DFT results

[LAK on r2SCAN geometries] am-InGaZnO4, O atom (bonded to 3 In and 1 Ga at 1.90 to 2.28 Å), pristine, quenched model 2 (remark: such values missed their lab check; a learned potential made the glass): ¹⁷O NMR quadrupolar coupling parameter C_Q = 3.02 MHz